Simulation summary

| Compound | System | Theory | Remark | Result |
|---|---|---|---|---|
| La2O3(0001) (hexagonal phase, clean surface) | surface O atom (bonded to H and 3 La; donating an H bond to Br; 0.4 Å above the adsorbate-free surface's top heavy atom) beside reacted HBr (split into Br (on La) and H (on O)), adsorbed at an areal density of 0.83/nm² | r2SCAN on r2SCAN+rVV10 geometries | other products may be lower; a little less sure, as it converged slowly | Bader charge of O (with the core hole, counting its charge) -0.88 e |
| monoclinic HfO2 | (Cu_i–S_O) defect complex, -1 charge state, on the oxygen site with 3 hafnium neighbors between 2.04 and 2.14 Å | r2SCAN meta-GGA | - | Bader charge of O (one atom 2.9 Å from the defect's centre) -1.30 e; Bader charge of O (one atom 3.0 Å from the defect's centre) -1.37 e; Bader charge of O (mean over 2 atoms 3.2 Å from the defect's centre) -1.28 e; Bader charge of O (one atom 3.3 Å from the defect's centre) -1.33 e; Bader charge of Hf (one atom 3.5 Å from the defect's centre) 2.59 e; Bader charge of Hf (one atom 3.6 Å from the defect's centre) 2.54 e |